Calculated properties

formula & case & method & remark & weight of the assigned motion in the band [%] \\
\hline
(101) surface of α-cristobalite SiO$_{2}$ with 4.9 Q³ silanols/nm² & band of the bend of OH bonded to Hf (mixed with the torsion of OH bonded to Si; Hf-O stretch of OH bonded to Hf; one mode per cell) at the reacting site after the step Hf-O-H* + ZrCl4 → Hf-O-ZrCl3* + HCl (earlier: HfCl4 binds at O-H and loses Cl as HCl, then H2O replaces the grafted group's Cl with OH, releasing HCl (three times)), 1.6 nm² per periodic cell & r2SCAN+rVV10 & the product may have lower forms & 59 \\